DFT results

Crystal; System; Functional; Remark; Result
H-covered Ge(100)-p(2×1) with all dimers doubly occupied (one H per dimer Ge); "O atom (in HO3; bonded to 2 O) of reacted O3 (turned into HO3 (with H from the slab, on Ge)), coverage 0.78 per nm²"; r2SCAN+rVV10; other products may be lower; "bond length O-O 1.43 Å; height above the adsorbate-free surface's top heavy atom 2.2 Å"
hydroxyl-covered hexagonal La2O3(0001) bearing 10.0 OH groups per square nanometer; "surface O atom (bonded to O and 5 La; 3.5 Å below the adsorbate-free surface's top heavy atom) beside reacted ClF3 (split into ClF2 (on La) and F (on La)), coverage 0.83 per nm²"; r2SCAN+rVV10; "one of several forms of this termination; the surface is metastable, as it has a lower form; other products may be lower"; "bond length O-O 1.46 Å; shortest bond length O-La 2.46 Å; longest bond length O-La 2.88 Å"
bare In0.5Ga0.5As(110); O atom (bonded to O, and to Ga of the surface) of intact adsorbed O3, coverage 0.69 per nm²; r2SCAN+rVV10; "the alloy is an ordered stand-in; at best metastable, as a reacted form is lower"; "bond length O-O 1.43 Å; bond length O-Ga (to the surface) 1.91 Å; height above the adsorbate-free surface's top heavy atom 0.8 Å"